First-principles data

cubic gallium(III) arsenide in F$\bar{4}$3m, no. 216, perfect dislocation of pure screw character, Burgers vector 1/2⟨110⟩, line along ⟨110⟩, core structure: glide set, reconstructed with a double period, dipole array with cores 20 Å apart by HSE06 on r2SCAN geometries (remark: the same calculation in r2SCAN missed its lab check; the lowest core is split in two, so its energy depends on the cell) → dislocation core energy difference from the r2SCAN lowest-energy core reconstruction 0.043 eV/Å